Computed values

compound, space group, case, method, remark, result
SnInNb4Hf4, "Cmmm, orthorhombic", -, mBEEF, -, density of states N(E) averaged over approximately EF ± 0.2 eV 0.836 states/eV per atom
Au2ScHgSi2, "P-6m2, hexagonal", +3% (0001) biaxial strain, WC, -, density of states N(E) averaged over approximately EF ± 0.2 eV 0.313 states/eV per atom
AlPtSr, "P-62m, hexagonal", -, HSE12s, -, density of states N(E) averaged over approximately EF ± 0.2 eV 0.386 states/eV per atom
Fe2Ga2S5, P-3m1, +2.4% uniaxial strain along [11-20], rVV10, not the ground state, density of states N(E) averaged over approximately EF ± 0.2 eV 0.698 states/eV per atom; spin polarisation near the Fermi level -55.62 %; maximum local spin moment 3.171 μ_B; strain energy Es 1.620 meV per atom; σ_uniaxial (tensile > 0) 1.305 GPa
RuNiCuAl3, P4mm, -, PBEsol, -, density of states N(E) averaged over approximately EF ± 0.2 eV 0.378 states/eV per atom; VRH shear modulus G 84.59 GPa; Young's modulus (Voigt–Reuss–Hill average) 217.3 GPa; elastic modulus C11 252.4 GPa; elastic modulus C12 121.8 GPa; elastic modulus C13 135.2 GPa
Zr2PdAg3In2, P-4m2, -, LDA, -, density of states N(E) averaged over approximately EF ± 0.2 eV 0.282 states/eV per atom
Pt3Zn2Sb, P-3m1, -, OFR2, -, density of states N(E) averaged over approximately EF ± 0.2 eV 0.310 states/eV per atom
Li5Cu3, P4/mmm, -, HSE06, -, density of states N(E) averaged over approximately EF ± 0.2 eV 0.292 states/eV per atom
Rh4Pt, I4/m, on the lattice of Rh4Ni, v2-sregTM, -, density of states N(E) averaged over approximately EF ± 0.2 eV 1.280 states/eV per atom
AgPd3Ti2, "P4mm, tetragonal", cell parameters taken from Hf2Pd3Ag, PBEsol, -, density of states N(E) averaged over approximately EF ± 0.2 eV 0.507 states/eV per atom; polarization-averaged intraband plasma energy 3.500 eV; intraband plasma frequency ωp (E ∥ ab) 3.773 eV; Drude plasma energy ħω_p along the c axis 2.879 eV; ρ0λ averaged over transport directions 18.36 10⁻¹⁶ Ω m²; basal-plane ρλ 15.43 10⁻¹⁶ Ω m²
W4C2SiGe, P-6m2, on the lattice of Ta4C2SiGe, HSE06, -, density of states N(E) averaged over approximately EF ± 0.2 eV 0.424 states/eV per atom
Mn2Ge, P63/mmc, "+1% biaxial strain in the (0001) plane, other dimensions held", LDA, -, density of states N(E) averaged over approximately EF ± 0.2 eV 0.998 states/eV per atom; spin polarisation near the Fermi level -28.18 %; maximum local spin moment 2.724 μ_B